At the r²SCAN level, V₂Pd₆Zn (Fmmm, no. 69) shows a formation energy of -0.27 eV/atom.